Computed values

Calculations on AlTi (P4/mmm) (L1_0 structure under [110] compression, free to relax in all other stress components) with RPBE (remark: past the first instability in r2SCAN) yield a compressive Cauchy stress at a compressive strain of 26% of 106.5 GPa, a compressive Cauchy stress at a compressive strain of 28% of 128.2 GPa and a compressive Cauchy stress at a compressive strain of 30% of 157.7 GPa.